Formula & Space group & Functional & Maximum spin moment within an atomic sphere [μ_B] \\
\hline
FeMoO4Cl & No. 129 & r2SCAN+U & 3.93 \\